Simulation summary

1. Hf-Ag-Sn compound HfAgSn in P63mc: WC (remark: doubtful: it includes the strain energy of another functional's geometry) formation energy -0.22 eV/atom
2. BaCdW2O8 (barium cadmium tungsten oxide) in I-4m2: r2SCAN meta-GGA formation energy -2.33 eV/atom
3. SeSn2Te in Pmm2: WC formation energy -0.34 eV/atom
4. Ba-Ni-Zn compound BaNiZn in P-6m2: HSE06 hybrid DFT (remark: doubtful: it includes the strain energy of another functional's geometry) formation energy -0.07 eV/atom
5. AgCaSbO4 in I-4: HSE06 hybrid DFT (remark: doubtful: it relaxed to a cell whose proportions differ from the given one's by over 8%) formation energy -1.47 eV/atom
6. ZrTiSi (zirconium titanium silicide) in P4/nmm: WC formation energy -0.82 eV/atom
7. As4Ga5N in I-4m2: r2SCAN meta-GGA formation energy -0.31 eV/atom
8. C4Mo2SiZr in P3m1: DFT-LDA (remark: doubtful: it includes the strain energy of another functional's geometry) formation energy 0.14 eV/atom